Computed values

Task: estimate the detailed balance with unit sticking on optB88-vdW//rev-vdW-DF2 result for MoOBr3 adsorbed on Mo(321) (remark: the same calculation in rev-vdW-DF2 missed its lab check on binding energies; some starts fell apart, so it may be short-lived).
Answer: base-10 logarithm of the desorption rate constant in s⁻¹ at 200 °C -51.6, base-10 logarithm of the desorption rate constant in s⁻¹ at 300 °C -39.3 and base-10 logarithm of the desorption rate constant in s⁻¹ at 400 °C -30.7

Task: estimate the detailed balance with unit sticking on r²SCAN+rVV10//rev-vdW-DF2 result for cyclo[CH(SiCl3)CHCHCHCH] on Si-terminated C54 TiSi2(111) (remark: the same calculation in rev-vdW-DF2 missed its lab check on binding energies).
Answer: base-10 logarithm of the desorption rate constant in s⁻¹ at 200 °C 11.1, base-10 logarithm of the desorption rate constant in s⁻¹ at 300 °C 12.4 and base-10 logarithm of the desorption rate constant in s⁻¹ at 400 °C 13.4

Q: What does detailed balance with unit sticking on r²SCAN+rVV10//rev-vdW-DF2 give for the Zn(C2H5)(hfac) species adsorbed on a (111)-oriented rhodium surface (hfac: hexafluoroacetylacetonate) (remark: the same calculation in rev-vdW-DF2 missed its lab check on binding energies; the slab's lower magnetic state isn't used)?
A: The base-10 logarithm of the desorption rate constant in s⁻¹ at 200 °C is -16.3, the base-10 logarithm of the desorption rate constant in s⁻¹ at 300 °C is -10.1 and the base-10 logarithm of the desorption rate constant in s⁻¹ at 400 °C is -5.7.

Task: estimate the detailed balance with unit sticking on optB88-vdW//rev-vdW-DF2 result for CH2CHCCH adsorbed on the Ru(10-15) surface (remark: the same calculation in rev-vdW-DF2 missed its lab check on binding energies).
Answer: base-10 logarithm of the desorption rate constant in s⁻¹ at 200 °C -23.0, base-10 logarithm of the desorption rate constant in s⁻¹ at 300 °C -15.7 and base-10 logarithm of the desorption rate constant in s⁻¹ at 400 °C -10.6

Task: estimate the detailed balance with unit sticking on rev-vdW-DF2 result for Ir(cod)Cp adsorbed on Ir(211) (cod: 1,5-cyclooctadiene) (remark: this method missed its lab check on binding energies).
Answer: base-10 logarithm of the desorption rate constant in s⁻¹ at 200 °C -4.4, base-10 logarithm of the desorption rate constant in s⁻¹ at 300 °C -0.5 and base-10 logarithm of the desorption rate constant in s⁻¹ at 400 °C 2.2

Q: What does detailed balance with unit sticking on optB88-vdW//rev-vdW-DF2 give for SiH3CH3 adsorbed on Ru/Si-terminated CsCl-type RuSi(110) (remark: the same calculation in rev-vdW-DF2 missed its lab check on binding energies)?
A: The base-10 logarithm of the desorption rate constant in s⁻¹ at 200 °C is 1.2, the base-10 logarithm of the desorption rate constant in s⁻¹ at 300 °C is 3.8 and the base-10 logarithm of the desorption rate constant in s⁻¹ at 400 °C is 5.6.

Task: estimate the detailed balance with unit sticking on r²SCAN+rVV10//rev-vdW-DF2 result for the CO2 adsorbate on the Co/Si-terminated CoSi2(110) facet (remark: the same calculation in rev-vdW-DF2 missed its lab check on binding energies).
Answer: base-10 logarithm of the desorption rate constant in s⁻¹ at 200 °C 6.6, base-10 logarithm of the desorption rate constant in s⁻¹ at 300 °C 8.4 and base-10 logarithm of the desorption rate constant in s⁻¹ at 400 °C 9.6

Task: estimate the detailed balance with unit sticking on optB88-vdW//rev-vdW-DF2 result for AlCp adsorbed on Al-terminated RuAl(100) (remark: the same calculation in rev-vdW-DF2 missed its lab check on binding energies).
Answer: base-10 logarithm of the desorption rate constant in s⁻¹ at 200 °C 6.7, base-10 logarithm of the desorption rate constant in s⁻¹ at 300 °C 8.2 and base-10 logarithm of the desorption rate constant in s⁻¹ at 400 °C 9.2

Task: estimate the detailed balance with unit sticking on rev-vdW-DF2 result for CH2NH adsorbed on θ-CuAl2(001) with Al termination (remark: this method missed its lab check on binding energies).
Answer: base-10 logarithm of the desorption rate constant in s⁻¹ at 200 °C -8.3, base-10 logarithm of the desorption rate constant in s⁻¹ at 300 °C -3.8 and base-10 logarithm of the desorption rate constant in s⁻¹ at 400 °C -0.6

Task: estimate the detailed balance with unit sticking on rev-vdW-DF2 result for the C2H4 adsorbate on the Si termination of hexagonal MoSi2(10-11) (remark: this method missed its lab check on binding energies).
Answer: base-10 logarithm of the desorption rate constant in s⁻¹ at 200 °C 2.4, base-10 logarithm of the desorption rate constant in s⁻¹ at 300 °C 4.9 and base-10 logarithm of the desorption rate constant in s⁻¹ at 400 °C 6.7

Q: What does detailed balance with unit sticking on rev-vdW-DF2 give for WOF adsorbed on the W(110) surface (remark: this method missed its lab check on binding energies)?
A: The base-10 logarithm of the desorption rate constant in s⁻¹ at 200 °C is -48.6, the base-10 logarithm of the desorption rate constant in s⁻¹ at 300 °C is -37.0 and the base-10 logarithm of the desorption rate constant in s⁻¹ at 400 °C is -28.8.

Task: estimate the detailed balance with unit sticking on r²SCAN+rVV10//rev-vdW-DF2 result for CpH adsorbed on Mo/N-terminated β-Mo2N(001) (remark: the same calculation in rev-vdW-DF2 missed its lab check on binding energies).
Answer: base-10 logarithm of the desorption rate constant in s⁻¹ at 200 °C -13.2, base-10 logarithm of the desorption rate constant in s⁻¹ at 300 °C -7.6 and base-10 logarithm of the desorption rate constant in s⁻¹ at 400 °C -3.8